PET-OMat-S (machine-learned potential) gives HfNbGa4 [Pmmm] a bulk modulus B0 of 103 GPa.

PET-MAD-S 1.6 (machine-learned potential) predicts that HfGe3Si2N8 [C2] has a bulk modulus B0 of 176 GPa.

r2SCAN meta-GGA gives face-centered cubic Au a bulk modulus B0 of 155 GPa. Experimentally, Au (Fm-3m) has a bulk modulus of 171 GPa (fcc, 298 K, from elastic constants).

PET-OMat-S (machine-learned potential) predicts that V2NbTaN4 [Pmm2] has a bulk modulus B0 of 330 GPa.

DFT (PBEsol) gives Hf2SrBaO6 [Cmmm] a bulk modulus B0 of 166 GPa.

DFT (PBE) predicts that TaCu [Pm-3m] (started as CsCl type) has a bulk modulus B0 of 187 GPa.

PET-MAD-S 1.6 (machine-learned potential) predicts that Ga2BSb3 [P3m1] has a bulk modulus B0 of 61 GPa.

r²SCAN+rVV10 gives SnMgSe2 [P4/mmm] a bulk modulus B0 of 61 GPa.

DFT (PBEsol) predicts that VLi3S4 [P-43m] has a bulk modulus B0 of 12 GPa.

DFT (PBEsol) predicts that Co2P [Fm-3m] has a bulk modulus B0 of 248 GPa.

PET-OMat-S (machine-learned potential) gives Co2CdZnO4 [Cm] (remark: not the ground state) a bulk modulus B0 of 116 GPa.

Stillinger-Weber (force field) gives Zn4CdS5 [R3m] a bulk modulus B0 of 79 GPa.

PBE+D3(BJ) gives WZ AlAs a bulk modulus B0 of 72 GPa. In experiments on AlAs (zincblende, F-43m), the bulk modulus is 77 GPa.

SevenNet-0 (machine-learned potential) predicts that Re2ZrHfSi2 [P-62m] has a bulk modulus B0 of 199 GPa.

rigid-ion Morse (force field) predicts that Mg4GeSiO8 [P3m1] has a bulk modulus B0 of 110 GPa.

EAM (force field) gives WTa7 [Im-3m] a bulk modulus B0 of 204 GPa.